Simulation summary

With r2SCAN molecular dynamics, we obtain for the recoil ejection of TiH from the surface of (100)-oriented TiN with 11.2 × 10¹⁴ hydrogen atoms/cm² added to its bare surface (kick along the outward normal to the group TiH as a whole, which has 4 Ti-N and 1 Ti-H bonds to the surface and whose Ti lies 2.67 Å below the highest atom, 0.71 nm² cell at 0 K, one trajectory after a recoil of 8.857 eV) a normal component of the TiH kinetic energy after 8.8 fs of 7.89 eV, a normal component of the TiH kinetic energy after 19.24 fs of 6.09 eV, a normal component of the TiH kinetic energy after 29.63 fs of 4.35 eV, a normal component of the TiH kinetic energy after 43.13 fs of 2.75 eV, a normal component of the TiH kinetic energy after 59.63 fs of 1.77 eV and a normal component of the TiH kinetic energy after 80.63 fs of 1.14 eV.